{"formula": "O vacancy near the SiO2/Si0.75Ge0.25(110) interface, Si0.75Ge0.25 coherently strained to Si", "case": "0.1 Å into the Si0.75Ge0.25 from interface 1, total charge 0, reaction: Si-Si + H2O → Si-OH + H-Si", "xc": "RPBE + transition-state theory with a kT/h prefactor", "remark": "one path at one site in one model; an end point may not be fully relaxed; not checked against measurements", "log10(k_forward [s⁻¹]), ZPE included, at 125 °C": -3.2, "log10(k_forward [s⁻¹]), ZPE included, at 400 °C": 3.6, "base-10 logarithm of the reverse rate constant (s⁻¹) including zero-point energy at 125 °C": -8.4, "base-10 logarithm of the reverse rate constant (s⁻¹) including zero-point energy at 400 °C": 0.5}
{"formula": "intact La–O bond near the amorphous La2O3/amorphous SiO2 interface", "case": "0.1 Å into the amorphous SiO2 from interface 1, total charge 0, reaction: La-O + H2O → La-OH + H-O", "xc": "HISS + transition-state theory with a kT/h prefactor", "remark": "one path at one site in one model; the bonds that change differ from those named; not checked against measurements", "log10(k_forward [s⁻¹]), ZPE included, at 125 °C": -23.5, "log10(k_forward [s⁻¹]), ZPE included, at 400 °C": -8.4, "base-10 logarithm of the reverse rate constant (s⁻¹) including zero-point energy at 125 °C": 10.5, "base-10 logarithm of the reverse rate constant (s⁻¹) including zero-point energy at 400 °C": 11.7}
{"formula": "an O vacancy near the interface of monoclinic ZrO2(001) on amorphous SiO2", "case": "0.2 Å into the monoclinic ZrO2 from interface 1, total charge 0, reaction: the O vacancy + H2 → 2 H on its cations", "xc": "HISS + transition-state theory with a kT/h prefactor", "remark": "one path at one site in one model; not checked against measurements", "log10(k_forward [s⁻¹]), ZPE included, at 125 °C": 3.1, "log10(k_forward [s⁻¹]), ZPE included, at 400 °C": 7.3, "base-10 logarithm of the reverse rate constant (s⁻¹) including zero-point energy at 125 °C": -10.4, "base-10 logarithm of the reverse rate constant (s⁻¹) including zero-point energy at 400 °C": -0.7}
{"formula": "a Si dangling bond (backed by two Ge and one Si) near the interface of HfO2/SiO2 on Si0.75Ge0.25(001) strained to Si", "case": "0.6 Å into the Si0.75Ge0.25 from interface 4, the lower (001) face of Si0.75Ge0.25 against SiO2, total charge 0, reaction: Si-H + H2O → Si-OH + H2", "xc": "r2SCAN+rVV10 + transition-state theory with a kT/h prefactor", "remark": "one path at one site in one model; not checked against measurements", "log10(k_forward [s⁻¹]), ZPE included, at 125 °C": -4.8, "log10(k_forward [s⁻¹]), ZPE included, at 400 °C": 2.7, "base-10 logarithm of the reverse rate constant (s⁻¹) including zero-point energy at 125 °C": -8.8, "base-10 logarithm of the reverse rate constant (s⁻¹) including zero-point energy at 400 °C": 0.3}
{"formula": "trivalent Si (one dangling bond, neighbors Ge, O and Si) near the interface between SiO2 and (001)-oriented Si0.5Ge0.5 epitaxially strained to Si", "case": "0.7 Å into the Si0.5Ge0.5 from interface 2, total charge 0, reaction: Si-H + H2O → Si-OH + H2", "xc": "r2SCAN+rVV10 + transition-state theory with a kT/h prefactor", "remark": "one path at one site in one model; an end point may not be fully relaxed; not checked against measurements", "log10(k_forward [s⁻¹]), ZPE included, at 125 °C": -4.2, "log10(k_forward [s⁻¹]), ZPE included, at 400 °C": 3.0, "base-10 logarithm of the reverse rate constant (s⁻¹) including zero-point energy at 125 °C": -5.0, "base-10 logarithm of the reverse rate constant (s⁻¹) including zero-point energy at 400 °C": 2.6}
{"formula": "an O vacancy near the interface of SiO2 on the polar faces of 4H-SiC", "case": "2.6 Å into the amorphous SiO2 from interface 2, the C face, (000-1), of 4H-SiC against SiO2, total charge 0, reaction: Si-Si + H2 → Si-H + H-Si", "xc": "HISS + transition-state theory with a kT/h prefactor", "remark": "one path at one site in one model; not checked against measurements", "log10(k_forward [s⁻¹]), ZPE included, at 125 °C": -14.3, "log10(k_forward [s⁻¹]), ZPE included, at 400 °C": -3.0, "base-10 logarithm of the reverse rate constant (s⁻¹) including zero-point energy at 125 °C": -34.8, "base-10 logarithm of the reverse rate constant (s⁻¹) including zero-point energy at 400 °C": -15.1}
{"formula": "unsaturated Si bond on an Si atom bonded to one Ge, one O and one Si near the interface of HfO2/SiO2 on Si0.5Ge0.5(001) with the in-plane lattice constant of Si", "case": "0.7 Å into the Si0.5Ge0.5 from interface 1, the upper (001) face of Si0.5Ge0.5 against SiO2, total charge 0, reaction: Si-H → H in one of that atom's back bonds", "xc": "HISS + transition-state theory with a kT/h prefactor", "remark": "one path at one site in one model; the same calculation in HSE06 missed its lab check", "log10(k_forward [s⁻¹]), ZPE included, at 125 °C": -17.1, "log10(k_forward [s⁻¹]), ZPE included, at 400 °C": -4.6}
{"formula": "missing O atom near the interface of amorphous HfO2 with amorphous SiO2, atomistic model 2", "case": "1.2 Å into the amorphous SiO2 from interface 1, total charge 0, reaction: Si-Si + H2 → Si-H + H-Si", "xc": "r2SCAN+rVV10 + transition-state theory with a kT/h prefactor", "remark": "one path at one site in one model; an end point may not be fully relaxed; may include a change elsewhere in the stack; not checked against measurements", "log10(k_forward [s⁻¹]), ZPE included, at 125 °C": -18.8, "log10(k_forward [s⁻¹]), ZPE included, at 400 °C": -5.6}
{"formula": "an O dangling bond (backed by one Si) near the interface of SiO2 on Si(001) (model 3)", "case": "5.3 Å into the amorphous SiO2 from interface 1, total charge 0, reaction: O-H → bare O + H on a nearby anion", "xc": "RPBE + transition-state theory with a kT/h prefactor", "remark": "one path at one site in one model; not checked against measurements", "log10(k_forward [s⁻¹]), ZPE included, at 125 °C": -19.9, "log10(k_forward [s⁻¹]), ZPE included, at 400 °C": -6.3, "base-10 logarithm of the reverse rate constant (s⁻¹) including zero-point energy at 125 °C": 9.3, "base-10 logarithm of the reverse rate constant (s⁻¹) including zero-point energy at 400 °C": 11.0}
{"formula": "vacant O site near the interface of SiO2 on both polar faces of Al0.25Ga0.75N", "case": "5.9 Å into the amorphous SiO2 from interface 1, the metal face, (0001), of Al0.25Ga0.75N against SiO2, total charge 0, reaction: among the atoms of Si-Si + H2, a step that breaks H-H and forms Si-H and Si-H", "xc": "RPBE + transition-state theory with a kT/h prefactor", "remark": "one path at one site in one model; a more direct path may be much lower; may include a change elsewhere in the stack; the reactants have a lower arrangement; not checked against measurements", "log10(k_forward [s⁻¹]), ZPE included, at 125 °C": -7.7, "log10(k_forward [s⁻¹]), ZPE included, at 400 °C": 0.9}
{"formula": "V_O near the Al2O3/Al0.25Ga0.75N(0001) interface", "case": "1.1 Å into the amorphous Al2O3 from interface 1, the Ga face, (0001), of Al0.25Ga0.75N against Al2O3, total charge +2, reaction: H in the O vacancy + H on a nearby anion → the vacancy + H2", "xc": "HISS + transition-state theory with a kT/h prefactor", "remark": "one path at one site in one model; the reactants have a lower arrangement; not checked against measurements", "log10(k_forward [s⁻¹]), ZPE included, at 125 °C": 6.9, "log10(k_forward [s⁻¹]), ZPE included, at 400 °C": 9.6}
{"formula": "a Ga dangling bond (backed by three N) near the interface of HfO2 on GaN(0001)", "case": "0.7 Å into the GaN from interface 1, the Ga face, (0001), of GaN against HfO2, total charge 0, reaction: Ga• + HF → Ga-F + H", "xc": "r2SCAN + transition-state theory with a kT/h prefactor", "remark": "one path at one site in one model; the released atom ends up bonded, not free; not checked against measurements", "log10(k_forward [s⁻¹]), ZPE included, at 125 °C": 5.3, "log10(k_forward [s⁻¹]), ZPE included, at 400 °C": 8.7}
{"formula": "O dangling bond (backed by two Al) near the interface of amorphous Al2O3 on monolayer WSe2", "case": "1.3 Å into the amorphous Al2O3 from interface 1, total charge 0, reaction: O-H + H′2 → O-H′ + HH′", "xc": "RPBE + transition-state theory with a kT/h prefactor", "remark": "one path at one site in one model; not checked against measurements", "log10(k_forward [s⁻¹]), ZPE included, at 125 °C": 3.9, "log10(k_forward [s⁻¹]), ZPE included, at 400 °C": 7.8, "base-10 logarithm of the reverse rate constant (s⁻¹) including zero-point energy at 125 °C": 3.9, "base-10 logarithm of the reverse rate constant (s⁻¹) including zero-point energy at 400 °C": 7.8}
{"formula": "near-interface In dangling bond back-bonded to two As and two O atoms at Al2O3 on In-terminated InAs(001)", "case": "1.0 Å into the InAs from interface 1, the upper cation-terminated (001) face of InAs against Al2O3, total charge 0, reaction: In-H → bare In + H in a nearby bond", "xc": "HSE06 + transition-state theory with a kT/h prefactor", "remark": "one path at one site in one model; the bonds that change differ from those named; an end point may not be fully relaxed; more than one step, with one saddle converged; the path dips below its start; HSE06 and r2SCAN have different tops; not checked against measurements", "log10(k_forward [s⁻¹]), ZPE included, at 125 °C": 1.1, "log10(k_forward [s⁻¹]), ZPE included, at 400 °C": 6.2}
{"formula": "an As dangling bond (backed by two Ga) near the interface of Al2O3 on As-terminated GaAs(001)", "case": "0.7 Å into the GaAs from interface 1, the upper As-terminated (001) face of GaAs against Al2O3, total charge 0, reaction: As-H + H′2 → As-H′ + HH′", "xc": "r2SCAN+rVV10 + transition-state theory with a kT/h prefactor", "remark": "one path at one site in one model; an end point may not be fully relaxed; more than one step, with one saddle converged; not checked against measurements", "log10(k_forward [s⁻¹]), ZPE included, at 125 °C": 1.7, "log10(k_forward [s⁻¹]), ZPE included, at 400 °C": 6.5}
{"formula": "an O vacancy near the interface of orthorhombic Hf0.5Zr0.5O2(100) on amorphous SiO2", "case": "5.0 Å into the amorphous SiO2 from interface 1, total charge 0, reaction: Si-Si + HF → Si-F + H-Si", "xc": "r2SCAN + transition-state theory with a kT/h prefactor", "remark": "one path at one site in one model; may include a change elsewhere in the stack; not checked against measurements", "log10(k_forward [s⁻¹]), ZPE included, at 125 °C": -1.3, "log10(k_forward [s⁻¹]), ZPE included, at 400 °C": 4.7, "base-10 logarithm of the reverse rate constant (s⁻¹) including zero-point energy at 125 °C": -24.6, "base-10 logarithm of the reverse rate constant (s⁻¹) including zero-point energy at 400 °C": -9.0}
{"formula": "a Si dangling bond (backed by two Si and one O) near the interface of Al2O3/SiO2 on Si(001)", "case": "0.5 Å into the Si from interface 1, the upper (001) face of Si against SiO2, total charge 0, reaction: Si• + H2 → Si-H + H", "xc": "LC-ωPBE + transition-state theory with a kT/h prefactor", "remark": "one path at one site in one model; the released atom ends up bonded, not free; the same calculation in HSE06 missed its lab check", "log10(k_forward [s⁻¹]), ZPE included, at 125 °C": 4.1, "log10(k_forward [s⁻¹]), ZPE included, at 400 °C": 7.9, "base-10 logarithm of the reverse rate constant (s⁻¹) including zero-point energy at 125 °C": 6.2, "base-10 logarithm of the reverse rate constant (s⁻¹) including zero-point energy at 400 °C": 9.2}
{"formula": "Si DB backed by three N atoms near the interface of Si3N4 with the polar faces of Al0.25Ga0.75N", "case": "5.1 Å into the amorphous Si3N4 from interface 2, the N face, (000-1), of Al0.25Ga0.75N against Si3N4, total charge 0, reaction: among the atoms of Si-H + NH3, a step that breaks Si-H, Si-H and N-H and forms Si-H, Si-H and H-N", "xc": "r2SCAN+rVV10 + transition-state theory with a kT/h prefactor", "remark": "one path at one site in one model; a more direct path may be much lower; not checked against measurements", "log10(k_forward [s⁻¹]), ZPE included, at 125 °C": -9.5, "log10(k_forward [s⁻¹]), ZPE included, at 400 °C": -0.1, "base-10 logarithm of the reverse rate constant (s⁻¹) including zero-point energy at 125 °C": -9.5, "base-10 logarithm of the reverse rate constant (s⁻¹) including zero-point energy at 400 °C": -0.1}
{"formula": "Si3≡Si• dangling bond near the HfO2/Si(001) interface", "case": "0.7 Å into the Si from interface 2, the lower (001) face of Si against HfO2, total charge 0, reaction: Si-H + H2O → Si-OH + H2", "xc": "HSE06 + transition-state theory with a kT/h prefactor", "remark": "one path at one site in one model; an end point may not be fully relaxed; more than one step, with one saddle converged; not checked against measurements", "log10(k_forward [s⁻¹]), ZPE included, at 125 °C": 3.7, "log10(k_forward [s⁻¹]), ZPE included, at 400 °C": 7.7}
{"formula": "a Si dangling bond (backed by two Si and one O) near the interface of Al2O3 on Si(001)", "case": "0.6 Å into the Si from interface 2, the lower (001) face of Si against Al2O3, total charge 0, reaction: Si-H + H2O → Si-OH + H2", "xc": "r2SCAN+rVV10 + transition-state theory with a kT/h prefactor", "remark": "one path at one site in one model; not checked against measurements", "log10(k_forward [s⁻¹]), ZPE included, at 125 °C": -2.1, "log10(k_forward [s⁻¹]), ZPE included, at 400 °C": 4.3, "base-10 logarithm of the reverse rate constant (s⁻¹) including zero-point energy at 125 °C": -5.6, "base-10 logarithm of the reverse rate constant (s⁻¹) including zero-point energy at 400 °C": 2.2}
{"formula": "unsaturated Ga bond with As_2O back-bonds near the interface of Al2O3 on cation-terminated In0.5Ga0.5As(001)", "case": "0.5 Å into the In0.5Ga0.5As from interface 1, the upper cation-terminated (001) face of In0.5Ga0.5As against Al2O3, total charge 0, reaction: Ga-H + HF → Ga-F + H2", "xc": "RPBE + transition-state theory with a kT/h prefactor", "remark": "one path at one site in one model; not checked against measurements", "log10(k_forward [s⁻¹]), ZPE included, at 125 °C": 7.7, "log10(k_forward [s⁻¹]), ZPE included, at 400 °C": 10.0, "base-10 logarithm of the reverse rate constant (s⁻¹) including zero-point energy at 125 °C": -0.3, "base-10 logarithm of the reverse rate constant (s⁻¹) including zero-point energy at 400 °C": 5.3}
{"formula": "a regular Ga-O bond near the interface of amorphous SiO2 on β-Ga2O3(-201)", "case": "0.0 Å into the β-Ga2O3 from interface 1, total charge 0, reaction: Ga-O + NH3 → Ga-NH2 + H-O", "xc": "RPBE + transition-state theory with a kT/h prefactor", "remark": "one path at one site in one model; not checked against measurements", "log10(k_forward [s⁻¹]), ZPE included, at 125 °C": 4.9, "log10(k_forward [s⁻¹]), ZPE included, at 400 °C": 8.4, "base-10 logarithm of the reverse rate constant (s⁻¹) including zero-point energy at 125 °C": 4.8, "base-10 logarithm of the reverse rate constant (s⁻¹) including zero-point energy at 400 °C": 8.4}
{"formula": "a Si dangling bond (backed by three N) near the interface of Si3N4 on GaN(1-100)", "case": "4.5 Å into the amorphous Si3N4 from interface 1, total charge 0, reaction: Si• + H2 → Si-H + H", "xc": "HISS + transition-state theory with a kT/h prefactor", "remark": "one path at one site in one model; the released atom ends up bonded, not free; not checked against measurements", "log10(k_forward [s⁻¹]), ZPE included, at 125 °C": 8.2, "log10(k_forward [s⁻¹]), ZPE included, at 400 °C": 10.3}
{"formula": "an O vacancy near the interface of amorphous SiO2 on monolayer MoS2", "case": "2.5 Å into the amorphous SiO2 from interface 1, total charge 0, reaction: Si-Si + HCl → Si-Cl + H-Si", "xc": "RPBE + transition-state theory with a kT/h prefactor", "remark": "one path at one site in one model; not checked against measurements", "log10(k_forward [s⁻¹]), ZPE included, at 125 °C": -0.1, "log10(k_forward [s⁻¹]), ZPE included, at 400 °C": 5.4, "base-10 logarithm of the reverse rate constant (s⁻¹) including zero-point energy at 125 °C": -20.3, "base-10 logarithm of the reverse rate constant (s⁻¹) including zero-point energy at 400 °C": -6.5}
{"formula": "Ge3≡Ge• dangling bond near the SiO2/Ge(001) interface", "case": "1.1 Å into the Ge from interface 2, total charge 0, reaction: Ge• + H2O → Ge-OH + H", "xc": "r2SCAN + transition-state theory with a kT/h prefactor", "remark": "one path at one site in one model; the released atom ends up bonded, not free; a higher saddle may be missing; not checked against measurements", "log10(k_forward [s⁻¹]), ZPE included, at 125 °C": -7.0, "log10(k_forward [s⁻¹]), ZPE included, at 400 °C": 1.4, "base-10 logarithm of the reverse rate constant (s⁻¹) including zero-point energy at 125 °C": 4.9, "base-10 logarithm of the reverse rate constant (s⁻¹) including zero-point energy at 400 °C": 8.4}
{"formula": "threefold-coordinated Si atom bonded to two Si and one O, close to the HfSiO4/Si(001) interface", "case": "0.7 Å into the Si from interface 1, the upper (001) face of Si against HfSiO4, total charge 0, reaction: Si-H → bare Si + H in a nearby bond", "xc": "HISS + transition-state theory with a kT/h prefactor", "remark": "one path at one site in one model; the same calculation in HSE06 missed its lab check", "log10(k_forward [s⁻¹]), ZPE included, at 125 °C": -26.2, "log10(k_forward [s⁻¹]), ZPE included, at 400 °C": -10.0, "base-10 logarithm of the reverse rate constant (s⁻¹) including zero-point energy at 125 °C": 1.8, "base-10 logarithm of the reverse rate constant (s⁻¹) including zero-point energy at 400 °C": 6.6}